{"compound": "bare Pt(111) slab", "system": "surface Pt atom (bonded to 2 H and 9 Pt; 0.1 Å above the adsorbate-free surface's top heavy atom) beside the adsorbed product of the step H2 → H* + H* (H2 dissociates at a bond to H), adsorption density 0.94 nm⁻²", "method": "RPBE ΔSCF on r²SCAN+rVV10 geometries", "remark": "the program warned about the relaxation's electronic state; the product may have lower forms", "EB(Pt 4f7/2) (EF = 0, calibrated to one experimental line) [eV]": 70.96, "Pt 4f7/2 BE shift from the substrate signal [eV]": -0.10}
{"compound": "bare rutile SnO2(110)", "system": "ordered monolayer of C6H6O (R-OH → RO* + H*, R = phenyl, H* on a surface anion), grafting density 4.66 molecules/nm², 2 per simulation cell", "method": "optB88-vdW on rev-vdW-DF2 geometries", "remark": "not checked against measurements; sensitive to the slab's thickness", "ΔE_rxn per molecule (vs uncoated surface + gas, negative if favourable) [eV]": -1.92}
{"compound": "Ta diffusion along the (21-31) twin boundary in hcp Ru", "method": "r2SCAN", "remark": "this method missed its lab check", "diffusion activation energy along [-12-1-3], including any defect formation [eV]": 3.30, "activation energy including any defect formation (in the plane, perpendicular to [-12-1-3]) [eV]": 3.30}
{"compound": "amorphous In-Ga-Zn-O (In:Ga:Zn = 2:1:2)", "system": "O atom (bonded to 2 In and 1 Ga at 1.91 to 2.15 Å), pristine structure from quench run 6", "method": "LAK on r²SCAN geometries", "remark": "such values missed their lab check; a learned potential made the glass; the sign means little, as η is near 1", "nuclear quadrupole coupling constant C_Q of ¹⁷O [MHz]": -2.64}
{"compound": "CHCHCC on Al/Ru-terminated RuAl(110)", "method": "RPBE//rev-vdW-DF2", "remark": "the same calculation in rev-vdW-DF2 missed its lab check", "ΔEf [CH4(g)/H2(g) reference] [eV]": 5.82}
{"compound": "a-GaZnO (Ga:Zn = 1:1)", "system": "Zn atom (bonded to 4 O; 3.51 Å from the defect) at interstitial H (charge -1; as H on metal; nearest metals Ga at 1.6 Å, Zn at 2.2 Å, Ga at 2.5 Å, Zn at 2.9 Å and Zn at 3.0 Å)", "method": "r2SCAN", "remark": "not checked against measurements; a learned potential made the glass; usually not the lowest form at this charge; without the cell's charged background, about 0.2 eV higher per unit of positive charge; with the core hole its sign may differ", "initial-state chemical shift of the Zn 1s binding energy from its mean in the defect-free film [eV]": 0.41, "initial-state zinc 1s core-electron binding energy minus that of the same atom without the defect [eV]": 0.17}
{"compound": "a-InGaO (In:Ga = 2:1)", "system": "In atom (bonded to 6 O at 2.10 to 2.34 Å), pristine structure from quench run 6", "method": "LAK on r²SCAN geometries", "remark": "such values missed their lab check, which had only other elements; a learned potential made the glass", "¹¹⁵In NMR quadrupolar coupling parameter C_Q [MHz]": 104}
{"compound": "amorphous In-Ga-Zn-O (In:Ga:Zn = 2:3:1)", "system": "O atom (bonded to 3 In; 2.91 Å from the defect) at interstitial H (charge +1; as a hydroxyl; nearest metals Ga at 2.5 Å, In at 2.7 Å, In at 2.9 Å, Zn at 3.1 Å and Ga at 3.1 Å)", "method": "HSE06 on r²SCAN geometries", "remark": "such values missed their lab check; a learned potential made the glass", "nuclear quadrupole coupling constant C_Q of ¹⁷O [MHz]": 5.00}
{"compound": "aqueous oxidation of the Si-H bond of Si(GeH3)3-H (a SiGe cluster model) by H2O2 with HCl", "system": "extra explicit H2O: 3, etchant: 1 M and preassociated, oxidation: single-step", "method": "ωB97M-V/SMD//B3LYP-D4", "remark": "this method missed its lab check; probably too high, as this functional overestimates saddles with a long O-O bond", "electronic energy of the transition state relative to the separated reactants (Si-O forms, H-O forms, Si-H breaks, O-O breaks and H transfer) [kJ/mol]": 93.6}
{"compound": "monolayer hexagonal BN (h-BN), freestanding", "system": "one impact of a neutral 50 eV Ar atom, incident at 75° from the normal, on a line that passes 1.94 Å from N at the top and 1.56 Å from B at the top, slab at 0 K", "method": "r²SCAN molecular dynamics", "remark": "not checked against measurements; one trajectory, not a mean", "no. of slab bonds still broken at the end": 0.00}
{"compound": "bare W(110) slab", "system": "C atom (bonded to O and W, and to 3 W of the surface; C-O 1.27 Å, C-W 2.23 Å, C-surface W 2.08 to 2.65 Å) of intact adsorbed W(CO)6, adsorption density 0.88 nm⁻²", "method": "r²SCAN ΔSCF on r²SCAN+rVV10 geometries", "remark": "its lab check passed, but had no case like this; partly dissociated, with a bond stretched by over 18%; at best metastable, as a reacted form is lower", "EB(C 1s) (EF = 0, calibrated to one experimental line) [eV]": 284.97}
{"compound": "amorphous In-Ga-Zn-O (In:Ga:Zn = 1:1:4)", "system": "O atom (bonded to 1 Ga and 3 Zn; 3.68 Å from the defect) at an O vacancy (charge 0; the missing O was bonded to 3 Zn; nearest metals Zn at 1.6 Å, Zn at 1.7 Å, Zn at 2.1 Å, Zn at 3.0 Å and Zn at 3.0 Å)", "method": "r2SCAN", "remark": "not checked against measurements; a learned potential made the glass; with the core hole its sign may differ", "initial-state chemical shift of the O 1s binding energy from its mean in the defect-free film [eV]": 0.15, "initial-state oxygen 1s core-electron binding energy minus that of the same atom without the defect [eV]": 0.01}
{"compound": "the reaction Si3H8* → SiH3SiH2SiH2* + H* on Si-terminated tetragonal MoSi2(112) precovered with 6.5 Br per nm²", "system": "1.24 nm² cell", "method": "harmonic transition-state theory on optB88-vdW//rev-vdW-DF2", "remark": "the same calculation in rev-vdW-DF2 missed its lab check on clean surfaces' barriers; the layer has a lower arrangement that the search missed; the surface itself rearranges; the layer rearranges into a higher form than its reference, and a lower one may exist", "base-10 logarithm of the reaction probability per incident gas molecule at 300 °C, if not blocked by the layer": -9.8}
{"compound": "Ge-substituted AlP (F-43m, 3.12% Ge occupancy on the Al site, 7.6×10²⁰ cm⁻³)", "system": "periodically repeated neutral dopants, lattice constants fixed at the undoped r2SCAN values, no SOC", "method": "HSE06 on r²SCAN geometries", "remark": "not checked against measurements; a negative gap means that bands overlap; its carriers are neither clearly free nor bound", "calculated occupied–unoccupied gap of the doped cell on the sampled k-grid [eV]": -0.222}
{"compound": "IrCl(CO)3 adsorbed on an IrSi(011) slab (axes b < a < c), Si-terminated and precovered with 7.6 I per nm²", "system": "surface cell area 1.57 nm²", "method": "optB88-vdW//rev-vdW-DF2", "remark": "the same calculation in rev-vdW-DF2 missed its lab check on clean surfaces", "ΔE_ads (negative for stable adsorption) [eV]": -0.75}
{"compound": "monoclinic HfO2", "system": "Si_Hf-S_O complex, O site (4 × Hf, 2.14–2.25 Å), q = 0", "method": "r2SCAN", "Bader charge of one O atom 2.0 Å from the defect center [e]": -1.44, "mean Bader charge on 2 O atoms at 2.2 Å from the defect centre [e]": -1.48, "Bader charge of one O atom 2.5 Å from the defect center [e]": -1.29, "O QTAIM charge (single atom, 2.7 Å from the defect centre, lower-valued of 2 site types there) [e]": -1.45, "O QTAIM charge (single atom, 2.7 Å from the defect centre, higher-valued of 2 site types there) [e]": -1.28, "Bader charge of one Hf atom 3.1 Å from the defect center [e]": 2.59}
{"compound": "zinc-blende GaP", "system": "point defect Ag_Ga", "method": "HSE06", "remark": "may be too deep", "luminescence band width at 300 K for capture of an electron by the defect with charge -1 [eV]": 0.22}
{"compound": "m-ZrO2", "system": "Si_Zr-Al_Zr complex, charge 0, spin 1/2, about C1 symmetry, nucleus: Zr with 7 O at 2.07 to 2.22 Å, 2.22 Å from the atom with the most spin", "method": "PBEsol on HSE06 geometries", "remark": "a lower, rearranged state exists; the isotropic part lacks core polarization", "anisotropic component (A∥ − A_iso)/2 of the ⁹¹Zr hyperfine tensor [MHz]": 0.47}
{"compound": "H-terminated Si0.5Ge0.5(100)-(2×1) with one H per dimer atom", "system": "etch step (*Ge)2(*SiH)Ge• + CH2F2(g) → (*Ge)2(*SiH)GeF + CH2F(g) (the dangling bond taking F from CH2F2), 1.22 nm² surface cell", "method": "RPBE//r²SCAN+rVV10", "remark": "not checked against measurements; one random arrangement of the alloy", "binding energy of the reactant to the surface (negative if bound) [eV]": 0.17, "ΔE (separated reactants → separated products) [eV]": 0.42, "ΔE_rxn from isolated reactants to adsorbed products (before desorption) [eV]": 0.57, "desorption energy of the gas-phase product [eV]": -0.16}
{"compound": "a-GaZnO (Ga:Zn = 2:1)", "system": "O atom (bonded to 2 Ga and 2 Zn; 3.04 Å from the defect) at an O vacancy (charge 0; the missing O was bonded to 3 Ga; nearest metals Ga at 1.5 Å, Ga at 1.9 Å, Ga at 2.2 Å, Ga at 3.1 Å and Zn at 3.4 Å)", "method": "HSE06 on r²SCAN geometries", "remark": "such values missed their lab check; a learned potential made the glass; includes a lasting rearrangement of the glass", "nuclear quadrupole coupling constant C_Q of ¹⁷O [MHz]": 3.67}
{"compound": "bare TiN(100)", "system": "Si atom (in C4H13N2Si; bonded to H and 2 N, and to Ti of the surface) of the adsorbed product of the step SiH(NMe2)3 → SiH(NMe2)2* + NMe2*, coverage 0.86 per nm²", "method": "r²SCAN ΔSCF on r²SCAN+rVV10 geometries", "remark": "not checked against measurements; the program warned about the relaxation's electronic state; the product may have lower forms", "initial-state part of the Si 2p3/2 shift (relative to Si bonded to H and 3 N in gaseous SiH(NMe2)3, after adding the adsorbate-free surface's work function) [eV]": -0.82}
{"compound": "sapphire (Al2O3)", "system": "H_i-Zn_Al complex, net magnetization 1 μB (q = -1), 0 μB (q = -2)", "method": "HSE06", "remark": "one charge is never the lowest (negative U); the pair isn't bound at some charges; such barriers missed their lab check, and real ones can be far lower", "electron capture barrier Eb (classical, CCD, initial charge state q = -1) [eV]": 0.09, "nonradiative electron capture barrier in the Marcus approximation, charge state -1 before capture [eV]": 0.08, "classical hole capture barrier at charge -2 from the configuration coordinate diagram [eV]": 2.19, "Marcus hole-capture barrier, q = -2 [eV]": 1.26}
{"compound": "atomic Si adsorbed on Si-terminated Mo3Si(110) precovered with 8.9 C per nm²", "system": "surface cell area 1.35 nm²", "method": "RPBE//rev-vdW-DF2", "remark": "the same calculation in rev-vdW-DF2 missed its lab check on clean surfaces; the surface itself rearranges; the layer rearranges into a higher form than its reference, and a lower one may exist; an adsorbed atom has sunk below the surface; an adsorbed state may be short-lived; may include a further rebuilding of the surface", "ΔEf [SiH4(g)/H2(g) reference] [eV]": 0.62, "adsorption energy difference from the bare surface (positive if weaker) [eV]": 0.92}
{"compound": "alpha-quartz SiO2", "space_group": "P3221", "system": "Zr on Si's site next to interstitial F, charge 0, spin 1/2, about C1 symmetry, nucleus: F with 1 O at 2.05 Å, 1 Zr at 2.07 Å and 1 Si at 2.34 Å, part of the defect, 2.05 Å from the atom with the most spin", "method": "HSE06", "net spin within the atom's Voronoi cell [electrons]": 0.218, "l = 0 projected spin population in the atom's PAW sphere [electrons]": 0.004, "Np↑ − Np↓ in the atom's PAW sphere [electrons]": 0.213}
{"compound": "cleavage of the Si–O bond by aqueous OH⁻ in the Si(OSiH3)F2-OSiH3 cluster model of SiO2", "system": "2 additional explicit H₂O, etchant at 1 mol L⁻¹, associative reaction path", "method": "ωB97M-V/C-PCM//B3LYP-D4", "remark": "this method missed its lab check", "largest free energy barrier at 25 °C measured from the reactants or any preceding minimum [kJ mol⁻¹]": 60.3, "per-bond log10 TST rate (rate in s⁻¹) for 1 M etchant at T = 25 °C": 2.2}
{"compound": "surface-bound CO2 on (210)-oriented HfSi (silicon termination, axial lengths b < c < a)", "method": "detailed balance with unit sticking on r²SCAN+rVV10//rev-vdW-DF2", "remark": "the same calculation in rev-vdW-DF2 missed its lab check on binding energies", "log10 of the desorption rate constant in s⁻¹ at 200 °C": 0.6, "log10 of the desorption rate constant in s⁻¹ at 300 °C": 3.3, "log10 of the desorption rate constant in s⁻¹ at 400 °C": 5.2}
{"compound": "Wulff shape of antipolar orthorhombic (Pbca) Hf0.5Zr0.5O2", "system": "long axis a, with water at a chemical potential of -1.0 eV from a free molecule's energy at 0 K, built from the faces (001), (010), (011), (100), (201), (210), (211)", "method": "r²SCAN+rVV10", "remark": "not checked against measurements", "A_(210)/A_tot [%]": 29}
{"compound": "an interstitial O2 molecule in amorphous InGaZnO4 of low density (5.53 g/cm³)", "system": "mean over sites beside voids", "method": "HSE06", "remark": "a learned potential made the glass; not checked against measurements; it may sooner change its charge at most sites; a lower hop is often missed; one hop doesn't show how mobile it is", "lowest Em (single O2 hop, q = 0) [eV]": 1.62}
{"compound": "ScF3(100) at its fivefold site", "system": "ligand transfer F* + Sn(acac)2 → acac* + SnF(acac), which hands acac to a top Sc atom (originally bonded to 5 F), 1.62 nm² cell", "method": "r²SCAN+rVV10", "remark": "this method missed its lab check on barriers; a higher saddle may lie on the way; a lower path may exist; the saddle covers only a later part of the step; the saddle covers only part of the step", "barrier for the reverse step, starting from the adsorbed products [eV]": 0.36}
{"compound": "fluorinated bixbyite Y2O3(111), with 3.1 F per nm²", "system": "ligand transfer F* + SiHCl(CH3)2 → Cl* + SiHF(CH3)2, which hands Cl to a top Y atom (originally bonded to 3 O and 3 F), 1.94 nm² cell", "method": "transition-state theory on HSE06-D3(BJ)//r²SCAN+rVV10", "remark": "r2SCAN+rVV10 missed its lab check on barriers", "log10(rate/s⁻¹) per free site, from the gas at 1 Torr and 150 °C": -3.1, "log10(rate/s⁻¹) per free site, from the gas at 1 Torr and 250 °C": -2.4, "log10(rate/s⁻¹) per free site, from the gas at 1 Torr and 350 °C": -1.9}
{"compound": "gas-phase reaction between NiCl2 and SiHCl yielding the insertion product Ni(SiHCl2)Cl", "method": "ωB97X-D3(BJ)", "remark": "an atom bridges the metal and another atom in the product", "reaction entropy ΔSr (298 K, 1 bar) [J/(mol K)]": -158.3, "ΔZPE of reaction [kJ mol⁻¹]": 11.4}
{"compound": "zero-bias junction of w-Al0.75Y0.25N(0001) with Hf-terminated HfN(111) on both sides", "system": "8-cation-layer film, minority cations ordered in zigzag chains, rocksalt HfN electrodes strained to the film lattice, monodomain with sharp interfaces, at the contact where P points toward the electrode", "method": "r²SCAN+rVV10", "remark": "not checked against measurements", "interfacial Y–Hf contact density (Y in the film, Hf in the electrode) [per nm²]": 8.1, "shortest distance from a film yttrium atom to an electrode hafnium atom [angstrom]": 3.29, "average Y(film)–Hf(electrode) bond length [angstrom]": 3.31}